Simulation summary

Q: What does r²SCAN, for the best-conducting or the mean polarisation give for strontium disilicide (space group P6/mmm, No. 191)?
A: The energy of the lowest-lying plasmon mode for the most conducting or the mean polarization is 2.52 eV.

Q: What does r2SCAN meta-GGA give for Tl2Cu2HfS4 (space group C2/m, No. 12)?
A: The density ρ is 7.37 g/cm³, the energy above the lowest-energy combination of other phases is 5 meV/atom and the energy of cohesion is 4.24 eV/atom.

Q: What does r²SCAN, from the optical spectrum give for MgPdSn (space group P-62m, No. 189)?
A: The Drude plasma energy ħω_p is 5.06 eV.

Q: What does r2SCAN meta-GGA give for Ni6Be2H3 (space group P4/mmm, No. 123)?
A: The 300 K resistivity of 8-nm-wide square nanowires calculated with the r²SCAN functional is 17.5 uOhm cm.

Q: What does r2SCAN meta-GGA give for CdSn2F6 (space group P1, No. 1)?
A: The density ρ is 5.46 g/cm³, the energy above the lowest-energy combination of other phases is 9 meV/atom and the energy of cohesion is 3.86 eV/atom.

Task: estimate the r²SCAN+rVV10 result for BiSbO3 (space group C2, No. 5).
Answer: density ρ 7.59 g/cm³ and energy of cohesion 4.16 eV/atom

Q: What does r²SCAN, averaged at 300 K give for LaCd2SbO6 (space group P42/n, No. 86)?
A: The ⟨mh*⟩ is 2.99 m₀.

Q: What does HSE06 hybrid DFT give for FrLaO2 (space group R-3m)?
A: The formation energy per atom is -2.5 eV/atom.

Q: What does r2SCAN meta-GGA give for InSbSe2 (space group R3m)?
A: The atomic volume is 29 A^3/atom.

Q: What does r2SCAN meta-GGA give for Li3Sb(BO3)2 (space group P21/c, No. 14)?
A: The ε∞ is 3.71, the frequency of the softest optical mode at the Brillouin-zone center is -155 cm⁻¹ and the ω_max(Γ) with LO–TO splitting is 1370 cm⁻¹.

Q: What does PBEsol, quasi-harmonic to first order give for TbPd2PtSi (space group P4mm)?
A: The average linear thermal expansion coefficient from 300 to 1000 K calculated with PBEsol is 11.2 ppm/°C, the mean linear thermal expansivity at 300 K calculated with the PBEsol functional is 10.7 ppm/°C, the mode-averaged Grüneisen parameter at 300 K calculated with the PBEsol functional is 2.11 and the αV BT (300 K, PBEsol) is 4.77 MPa/K.

Q: What does r²SCAN with independent particles and HSE06's gap, at 318 nm give for Ba2UO2Br2F4 (space group I4/mmm) (gap: HSE06, wavelength: 318, thickness: 500)?
A: The refractive index at 318 nm is 1.85 and the double refraction for 318 nm light is 0.124.